DFT results

r2SCAN meta-GGA predicts that S substituting for Al at the Σ3 (112)[1-10] symmetric tilt grain boundary in L12 Al3Sc (most stable site, one solute atom per 1.64 nm²) has a r_min(S–Sc) measured from the solute of 2.60 Å, a r_min(S–Al) measured from the solute of 2.73 Å, a net Bader charge of the S solute of -1.56 e and a V_Vor(S solute) of 17.3 Å^3.